Within r2SCAN+rVV10, TiAs2Te6 [C2/m, No. 12] is found to have a lightness in the CIE L*a*b* color space of 76, a color coordinate a* of 0.00, a CIE b* of -9 and a CIELAB chroma C* of 9.
Within r2SCAN, SrNiGa2 [Cmcm, No. 63] is found to have a lightness in the CIE L*a*b* color space of 71, a color coordinate a* of 8, a CIE b* of 5 and a CIELAB chroma C* of 10.
Within r2SCAN, YCuGa [C2/m] is found to have a lightness in the CIE L*a*b* color space of 76, a color coordinate a* of 0.00, a CIE b* of 11 and a CIELAB chroma C* of 11.
SrTiPt2Al [I-4m2, No. 119] was studied in r2SCAN, where its lightness in the CIE L*a*b* color space equals 76, its color coordinate a* equals -1, its CIE b* equals -2 and its CIELAB chroma C* equals 2.
Within r2SCAN, La2NiGeN [P21/m] is found to have a lightness in the CIE L*a*b* color space of 69, a color coordinate a* of -1, a CIE b* of 3 and a CIELAB chroma C* of 3.
SrCoGa6 [P4/mmm] was studied in r2SCAN, where its lightness in the CIE L*a*b* color space equals 78, its color coordinate a* equals 0.00, its CIE b* equals -2 and its CIELAB chroma C* equals 2.
Within r2SCAN+rVV10, CaLa2Sb2 [P4/mbm] is found to have a lightness in the CIE L*a*b* color space of 67, a color coordinate a* of 3, a CIE b* of -4 and a CIELAB chroma C* of 5.
MoNiAs2 [P63/mmc, No. 194] was studied in r2SCAN, where its lightness in the CIE L*a*b* color space equals 77, its color coordinate a* equals -3, its CIE b* equals 3 and its CIELAB chroma C* equals 4.
ScNi2Sn [P63/mmc, No. 194] was studied in r2SCAN, where its lightness in the CIE L*a*b* color space equals 73, its color coordinate a* equals 0.00, its CIE b* equals 3 and its CIELAB chroma C* equals 3.
Mg3Pd12Sb [P4/mmm, No. 123] was studied in r2SCAN, where its lightness in the CIE L*a*b* color space equals 82, its color coordinate a* equals 1, its CIE b* equals -1 and its CIELAB chroma C* equals 1.
Within r2SCAN, HfAg4Zn5 [P4/mmm, No. 123] is found to have a lightness in the CIE L*a*b* color space of 84, a color coordinate a* of 8, a CIE b* of 14 and a CIELAB chroma C* of 16.
Rh2AgSn2 [P4/mbm, No. 127] was studied in r2SCAN, where its lightness in the CIE L*a*b* color space equals 74, its color coordinate a* equals 0.00, its CIE b* equals 2 and its CIELAB chroma C* equals 2.
Within r2SCAN, SrCa2YPd [P4/mmm, No. 123] is found to have a lightness in the CIE L*a*b* color space of 84, a color coordinate a* of -1, a CIE b* of 6 and a CIELAB chroma C* of 7.
LaYRhGe [Amm2, No. 38] was studied in r2SCAN, where its lightness in the CIE L*a*b* color space equals 74, its color coordinate a* equals 2, its CIE b* equals 2 and its CIELAB chroma C* equals 2.
Within r2SCAN, Ta5Mn [C2/m, No. 12] is found to have a lightness in the CIE L*a*b* color space of 80, a color coordinate a* of 0.00, a CIE b* of 1 and a CIELAB chroma C* of 1.
CaYPd5Ge2 [P4/mmm, No. 123] was studied in r2SCAN, where its lightness in the CIE L*a*b* color space equals 81, its color coordinate a* equals 4, its CIE b* equals 11 and its CIELAB chroma C* equals 12.
Within r2SCAN, Eu2Cu6P5 [I4/mmm, No. 139] is found to have a lightness in the CIE L*a*b* color space of 70, a color coordinate a* of -3, a CIE b* of -2 and a CIELAB chroma C* of 4.
CrNi6Al [P4/mmm, No. 123] was studied in r2SCAN, where its lightness in the CIE L*a*b* color space equals 86, its color coordinate a* equals 0.00, its CIE b* equals 4 and its CIELAB chroma C* equals 4.
Within r2SCAN, Sr2AuGaN [P21/m, No. 11] is found to have a lightness in the CIE L*a*b* color space of 64, a color coordinate a* of 8, a CIE b* of 4 and a CIELAB chroma C* of 9.
Within r2SCAN, Mg3Zn2Sn [P4/mmm, No. 123] is found to have a lightness in the CIE L*a*b* color space of 89, a color coordinate a* of 3, a CIE b* of -4 and a CIELAB chroma C* of 5.
Within r2SCAN, Zn2InAl2 [I4/mmm, No. 139] is found to have a lightness in the CIE L*a*b* color space of 91, a color coordinate a* of -2, a CIE b* of -3 and a CIELAB chroma C* of 4.
Within r2SCAN, Sc3Cu2Ga3 [Cmcm, No. 63] is found to have a lightness in the CIE L*a*b* color space of 75, a color coordinate a* of 2, a CIE b* of 7 and a CIELAB chroma C* of 7.
SrGa2 [P6/mmm, No. 191] was studied in r2SCAN, where its lightness in the CIE L*a*b* color space equals 72, its color coordinate a* equals 13, its CIE b* equals 11 and its CIELAB chroma C* equals 17.
CaLaRh4Ge4 [P4/mmm, No. 123] was studied in r2SCAN, where its lightness in the CIE L*a*b* color space equals 73, its color coordinate a* equals 2, its CIE b* equals 2 and its CIELAB chroma C* equals 3.
Sc3Pt4Ge4 [Immm] was studied in r2SCAN, where its lightness in the CIE L*a*b* color space equals 75, its color coordinate a* equals 1, its CIE b* equals 5 and its CIELAB chroma C* equals 5.
Within r2SCAN, LaPtZn2Si [Imm2, No. 44] is found to have a lightness in the CIE L*a*b* color space of 75, a color coordinate a* of 3, a CIE b* of 5 and a CIELAB chroma C* of 6.
Sr2CuZn5 [Cmcm, No. 63] was studied in r2SCAN, where its lightness in the CIE L*a*b* color space equals 86, its color coordinate a* equals 1, its CIE b* equals 2 and its CIELAB chroma C* equals 2.
Ru4AlGe3 [P4/mmm, No. 123] was studied in r2SCAN, where its lightness in the CIE L*a*b* color space equals 72, its color coordinate a* equals 0.00, its CIE b* equals -6 and its CIELAB chroma C* equals 6.
CaPt4Sn2 [P42/mnm, No. 136] was studied in r2SCAN, where its lightness in the CIE L*a*b* color space equals 79, its color coordinate a* equals 1, its CIE b* equals 4 and its CIELAB chroma C* equals 4.
Within r2SCAN, Sr2Pd6AuGe [C2/m, No. 12] is found to have a lightness in the CIE L*a*b* color space of 79, a color coordinate a* of -2, a CIE b* of 3 and a CIELAB chroma C* of 3.
TiGa3 [I4/mmm, No. 139] was studied in r2SCAN, where its lightness in the CIE L*a*b* color space equals 80, its color coordinate a* equals -1, its CIE b* equals -1 and its CIELAB chroma C* equals 2.
Within r2SCAN, La8AuIn2 [C2/m, No. 12] is found to have a lightness in the CIE L*a*b* color space of 83, a color coordinate a* of 1, a CIE b* of -1 and a CIELAB chroma C* of 2.